With HSE06 on r2SCAN geometries, we obtain for an O atom (bonded to 2 In, 1 Ga and 1 Zn; to 2 In and 1 Ga without the defect; 3.99 Å from the defect) at interstitial H (charge +1; as a hydroxyl; nearest metals Zn at 2.4 Å, In at 2.5 Å, In at 2.7 Å, In at 2.7 Å and Zn at 3.6 Å) in low-density a-InGaZnO4 (ρ = 5.24 g/cm³) (remark: such values missed their lab check; a learned potential made the glass) a ¹⁷O quadrupole coupling constant (C_Q) of -3.45 MHz.

With HSE06 hybrid DFT, we obtain for monoclinic P21/c Hf0.25Zr0.75O2 with 6.25% cation-site Ba doping and 3.12% of O sites vacant for charge compensation (stress-free, one quasi-random Zr23Hf7Ba2O62 cell) (remark: not checked against measurements) a calculated band gap Eg (counting any defect levels) of 5.32 eV.

With RPBE//rev-vdW-DF2, we obtain for the step in which adsorbed CH2CHCCH2 and adsorbed O react to give adsorbed CH2CHCCH and adsorbed OH on Rh(211) an Ea relative to separately adsorbed reactants of 1.11 eV.

With RPBE//r2SCAN+rVV10, we obtain for the reaction Al* + F* + C2H6(g) → Al(C2H5)* + HF(g) at a top Al atom (originally bonded to 2 O and 2 F) on amorphous Al2O3 with 7.2×10¹⁴ F atoms/cm² (1.11 nm² cell) (remark: not checked against measurements; one patch of a glass that a learned potential made; the surface is metastable, as it has a lower form) a ligand uptake energy (negative = exothermic) of 2.06 eV.